First-principles data

Formula	Space group	System	Method	Remark	Formation energy [eV]
ordered Cs0.75Rb0.25Br	I4/mmm	neutral Rb self-interstitial, 32-atom supercell, referenced to the pure elements	LDA	doubtful: it includes the strain energy of another functional's geometry	1.0
Pd4Au	Immm	neutral Pd-on-Au antisite, 35-atom cell, Pd-rich	HSE	doubtful: it includes the strain energy of another functional's geometry	0.0
MnFe3N4	I-42m	neutral B in an interstitial position, 32-atom supercell, referenced to the pure elements	r²SCAN	-	1.2
Mn6B2Si	Immm	neutral B monovacancy (10-fold site), 36-atom supercell, referenced to the pure elements	r2SCAN+rVV10	doubtful: the cells may be in different spin or electronic states, so their differences needn't come from the stated change	-1.9
ordered InP0.4Sb0.6	Cm	neutral Sb-on-In antisite defect (site 3 of 5), 40-atom supercell, referenced to the pure elements	HSE	doubtful: it includes the strain energy of another functional's geometry	1.7
ordered Ge0.1875Si0.8125	P1	neutral Si monovacancy (site 2 of 7), Si-rich environment, 32 atoms per supercell	r²SCAN	-	3.7
AuNiSb	F-43m	neutral Sb monovacancy, 24-atom supercell, referenced to the pure elements	HSE	doubtful: it includes the strain energy of another functional's geometry	2.6
YbZn11	I41/amd	neutral Yb-on-Zn antisite (site 2 of 3), 24-atom cell, Yb-rich	GGA-PBEsol	-	1.6